Calculated properties

With harmonic transition-state theory on rev-vdW-DF2, we obtain for splitting of HCOOH* into HCO* and OH* on the (110) face of molybdenum with preadsorbed bromine at 5.3 × 10¹⁴ cm⁻² (1.12 nm² cell) (remark: this method missed its lab check on clean surfaces' barriers; the layer rearranges into a higher form than its reference, and a lower one may exist; any barrier to entering the layer is left out) a log10 of the probability of reaction per impinging gas molecule at 300 °C, provided the layer does not block it of 0.0. Calculations on the reaction Ru(C2H5)Cp(CO)2* → Ru(C2H5)Cp(CO)* + CO* on Ru(0001) precovered with 1.9 (Cp) per nm² (1.59 nm² cell) with harmonic transition-state theory on RPBE//rev-vdW-DF2 (remark: may be too fast, as any rise to the separated fragments isn't counted) yield a log10 of the probability of reaction per impinging gas molecule at 300 °C, provided the layer does not block it of -8.3. Calculations on the dissociation of adsorbed SiCl₂ into adsorbed SiCl and Cl on CO-precovered Rh(111) (7.9 CO per nm²) (1.01 nm² cell) with harmonic transition-state theory on r²SCAN+rVV10//rev-vdW-DF2 (remark: the same calculation in rev-vdW-DF2 missed its lab check on clean surfaces' barriers; any barrier to entering the layer is left out; the slab's lower magnetic state isn't used) yield a log10 of the probability of reaction per impinging gas molecule at 300 °C, provided the layer does not block it of 0.0.